Computed values

With GAM, we obtain for Cu2FeAlO4 (P-3m1) a net magnetization of 0.62 μB per atom.
Calculations on AgCoTiO4 (Pnma) with DFT (r2SCAN) yield a net magnetization of 0.00 μB per atom.